{"formula": "B6AsSb5", "sg": "P3m1, trigonal", "xc": "LDA", "lattice parameter a [angstrom]": 3.632, "lattice parameter c [angstrom]": 17.79, "density [g/cm³]": 6.117, "avg. NN distance rNN [angstrom]": 2.199}
{"formula": "Hf2Mo2CN3", "sg": "P-6m2, hexagonal", "xc": "PBEsol", "lattice parameter a [angstrom]": 2.973, "lattice parameter c [angstrom]": 11.36, "density [g/cm³]": 11.51, "avg. NN distance rNN [angstrom]": 2.221}
{"formula": "Mg2SnGeO6", "sg": "R3", "case": "at 8 GPa", "xc": "PBEsol", "lattice parameter a [angstrom]": 5.069, "lattice parameter c [angstrom]": 13.57, "density [g/cm³]": 5.543, "avg. NN distance rNN [angstrom]": 1.933, "shortest Ge nearest-neighbour distance [angstrom]": 1.860, "longest Ge bond length in the first coordination shell [angstrom]": 1.957}
{"formula": "RuIrCo2", "sg": "C2/m, monoclinic", "xc": "PBE", "lattice parameter a [angstrom]": 8.505, "lattice constant b [angstrom]": 2.638, "lattice parameter c [angstrom]": 4.575, "density [g/cm³]": 13.52, "avg. NN distance rNN [angstrom]": 2.582, "β (conventional cell) [degrees]": 100.3}
{"formula": "MoReS2Te2", "case": "sheet", "xc": "PBEsol", "lattice parameter a [angstrom]": 3.241, "lattice constant b [angstrom]": 5.729, "avg. NN distance rNN [angstrom]": 2.483, "separation of the outermost nuclei along the surface normal [angstrom]": 3.609, "shortest Mo nearest-neighbour distance [angstrom]": 2.393, "longest Mo bond length in the first coordination shell [angstrom]": 2.470}
{"formula": "Sr2ZrCN4", "sg": "C2/m, monoclinic", "xc": "PBE", "lattice parameter a [angstrom]": 11.54, "lattice constant b [angstrom]": 3.028, "lattice parameter c [angstrom]": 6.438, "density [g/cm³]": 4.975, "avg. NN distance rNN [angstrom]": 2.134, "β (conventional cell) [degrees]": 97.14}
{"formula": "ordered HgSe0.8Te0.2", "sg": "I-4m2, tetragonal", "case": "+2% uniaxial strain along [001]", "xc": "PBEsol", "lattice parameter a [angstrom]": 4.377, "lattice parameter c [angstrom]": 31.36, "density [g/cm³]": 7.996, "avg. NN distance rNN [angstrom]": 2.680, "shortest Te nearest-neighbour distance [angstrom]": 2.793, "longest Te bond length in the first coordination shell [angstrom]": 2.793}
{"formula": "HfZrSe2Te2", "case": "sheet", "xc": "PBE", "lattice parameter a [angstrom]": 3.826, "lattice constant b [angstrom]": 6.725, "avg. NN distance rNN [angstrom]": 2.764, "separation of the outermost nuclei along the surface normal [angstrom]": 3.736}